Q: What does DFT-PBE give for Zr2HfO6 in P-3m1, trigonal?
A: The formation energy from the elements is -3.36 eV per atom.

Q: What does DFT-PBEsol give for ordered In0.8Al0.2As in R3m, rhombohedral?
A: The formation energy from the elements is -0.22 eV per atom.

Task: estimate the PBE+D3(BJ) result for beta-Sn3N4 in P63/m, hexagonal.
Answer: formation energy from the elements 0.20 eV per atom

Task: estimate the MACE-MPA-0+D3(BJ) (machine-learned potential) result for Ga8Te2Se5S in Pm.
Answer: formation energy from the elements -0.53 eV per atom